DFT results

SnCdCu2O4 (space group P-3m1, #164), uniaxial strain ∥ [1-100]: -2%
functional: PBEsol
remark: doubtful
magnetization M: 0.07 μB per atom

Sc2Pb2Te5 (space group Cm, #8)
functional: SevenNet-l3i5 (machine-learned potential)
heat of formation: -0.79 eV per atom

Bi2RuFeO6 (space group R3), -1.5% biaxial strain in the (0001) plane
functional: PBE
magnetization M: 0.39 μB per atom

InGaP2 (space group P3m1), -1.5% biaxial strain in the (0001) plane
functional: r2SCAN
lowest Γ-point phonon frequency excluding acoustic modes (imaginary reported as negative): 46.94 cm-1

AlInN2 (space group R3m, #160), at 1.5 gigapascals
functional: PET-OMat-S (machine-learned potential)
volume per atom: 13.1 Å³ per atom

MnNi4 (space group R-3m)
functional: MEAM (force field)
remark: without LO-TO splitting
highest phonon wavenumber at q = 0 (without LO–TO splitting): 296 cm-1

Si2C3 (space group I-4m2), -2.4% uniaxial strain along [001]
functional: PBEsol
average electron effective mass: 0.33 m_0

HfTi2CrN4 (space group Pmmm, #47)
functional: PBE
remark: doubtful: it includes the strain energy of another functional's geometry
heat of formation: -1.44 eV per atom

Al2In2AsSb3 (space group Pmm2, #25), ε_biax = +0.8% in the (100) plane
functional: PBEsol
computed bandgap energy: 0.19 eV

AlIn2As3 (space group P3m1, #156)
functional: PBE+D3(BJ)
computed Eg (direct): 0.155 eV

B1 lanthanum monoarsenide
functional: LDA
remark: doubtful
density of states N(E) averaged over approximately EF ± 0.2 eV: 0.131 states/eV per atom

Al2SeS (space group P-6m2, #187), ε_biax = -2.25% in the (0001) plane
functional: PBE+D3(BJ)
lattice strain Δd/d0 of the (0001) planes: 1.088 %

ZnSiTe3 (space group R3c, #161)
functional: MACE-MPA-0 (machine-learned potential)
second-order elastic constant C11: 50.76 GPa
second-order elastic constant C12: 55.58 GPa
second-order elastic constant C13: 34.38 GPa
second-order elastic constant C33: 62.63 GPa
second-order elastic constant C44: -5.50 GPa

vanadium(IV) oxide, freestanding sheet, same cell size and shape as WO2
functional: PBE
magnetization M: 0.22 μB per atom

ZnNSe3 (space group C2/m, #12)
functional: LDA
density of states N(E) averaged over approximately EF ± 0.2 eV: 0.242 states/eV per atom

Ti3HfO8 (space group C2/m, #12), uniaxial strain ∥ [001]: -0.75%
functional: PET-OMat-S+D3(BJ) (machine-learned potential)
volume per atom: 11.0 Å³ per atom

SnGe9Si6 (space group P3m1, #156), ε_biax = +2.4% in the (0001) plane
functional: PBE
lattice parameter a: 4.121 Å
unit cell dimension c: 26.25 Å
ρ_calc: 4.047 g/cm³
avg. NN distance rNN: 2.466 Å
shortest Sn–neighbor distance in the first coordination shell: 2.598 Å
maximum first-shell Sn–neighbour separation r_max: 2.636 Å

B2 MnNi (space group Pm-3m, #221)
functional: r2SCAN
density of states N(E) averaged over approximately EF ± 0.2 eV: 0.511 states/eV per atom
⟨vF⟩: 4.174 10⁵ m/s
near-EF spin polarization: -37.36 %
highest spin moment of any atom: 3.852 Bohr magnetons

lanthanum indium oxide (space group R-3c, #167), uniaxial strain ∥ [0001]: +2%
functional: MACE-MPA-0 (machine-learned potential)
energy difference ΔE with respect to the unstrained lattice: 2.574 meV atom⁻¹
uniaxial stress (tension positive): 2.844 GPa

Nb6CN2 (space group P-3m1), -3% biaxial strain in the (0001) plane
functional: r2SCAN
remark: doubtful: the average over energy may be far from the value at the Fermi level itself, and can even change the other way
density of states N(E) averaged over approximately EF ± 0.2 eV: 0.435 states/eV per atom

NaMgNdHg (space group F-43m), -2% uniaxial strain along [001]
functional: PBE
remark: not the ground state
density of states N(E) averaged over approximately EF ± 0.2 eV: 4.734 states/eV per atom
⟨vF⟩: 0.639 10⁵ m/s
near-EF spin polarization: 79.35 %
highest spin moment of any atom: 3.479 Bohr magnetons

SiGe (space group I-4m2, #119), ε_biax = -1.6% in the (001) plane
functional: Tersoff (force field)
energy difference ΔE with respect to the unstrained lattice: 5.209 meV atom⁻¹
mean in-plane stress σ∥ (positive = tensile): -2.480 GPa

Ti3ZrSi2Ge2 (space group Pmm2, #25), at 12 gigapascals
functional: LDA
volume per atom: 14.1 Å³ per atom

Ge3SiO8 (space group C2/m, #12)
functional: HSE06
computed Eg (direct): 4.272 eV

SnVS4 (space group C2/m, #12), uniaxial strain ∥ [001]: +0.8%
functional: PBE+D3(BJ)
magnetization M: 0.11 μB per atom

TiPbSb2 (space group R3m, #160), uniaxial strain ∥ [0001]: -2.4%
functional: vdW-DF-cx
volume per atom: 35.6 Å³ per atom

nickel (space group P6/mmm, #191)
functional: r2SCAN
remark: doubtful: it includes the strain energy of another functional's geometry
total energy with respect to the face-centered cubic phase: 138.2 meV atom⁻¹

AlGa4NSb4 (space group Cm, #8)
functional: PET-MAD-S 1.6 (machine-learned potential)
remark: without LO-TO splitting
highest phonon wavenumber at q = 0 (without LO–TO splitting): 570 cm-1

Ge3Si3N8 (space group C2), +2.4% biaxial strain in the (010) plane
functional: PBE
maximum first-shell Ge–neighbour separation r_max: 1.903 Å
lattice strain Δd/d0 of the (010) planes: -2.425 %

MoWS4 (space group P-6m2), +1% biaxial strain in the (0001) plane
functional: LDA
remark: without LO-TO splitting
highest phonon wavenumber at q = 0 (without LO–TO splitting): 468 cm-1

FeCo (space group Imma, #74)
functional: PBEsol
density of states N(E) averaged over approximately EF ± 0.4 eV: 1.216 states/eV per atom
near-EF spin polarization: -47.95 %
highest spin moment of any atom: 2.572 Bohr magnetons
experiment: Fe0.5Co0.5 (B2, Pm-3m): ordered moment = 3 μB (for Fe, ordered alloy, approximate value, polarised neutron diffraction)

Sr3PbF8 (space group Pm-3m)
functional: PBE
volume per atom: 17.1 Å³ per atom